Task: estimate the HSE06 ΔSCF on r2SCAN+rVV10 geometries result for a Ge atom (in C10H28GeO2SbSi2; bonded to 2 O and Sb, and to O of the surface) of the adsorbed product of the step O-Ge(OEt)3* + Sb(SiMe3)3 → O-Ge(OEt)2(Sb(SiMe3)2)* + SiMe3(OEt) (earlier: Ge(OEt)4 binds at O-H and loses OEt as EtOH) on α-cristobalite SiO2(101) slab with single (Q3) silanols at a coverage of 4.9 nm⁻² (θ = 0.61 nm⁻²) (remark: not checked against measurements; a 3p hole stands in for the 3d one; the product may have lower forms; less sure, as electrons probably drifted into a level that the hole pulls down).
Answer: core-level Ge 3d5/2 binding-energy shift (relative to Ge bonded to 4 O in gaseous Ge(OEt)4) -0.16 eV

Task: estimate the HSE06 ΔSCF on r2SCAN+rVV10 geometries result for a Ge atom (in GeH3; bonded to 3 H, and to N of the surface) of reacted GeH4 (split into GeH3 (on N) and H (on Al)) on bare AlN(10-10) (coverage 1.08 per nm²) (remark: not checked against measurements; a 3p hole stands in for the 3d one; other products may be lower).
Answer: Ge 3d5/2 CLS relative to Ge coordinated to 4 H in an isolated GeH4 molecule -0.69 eV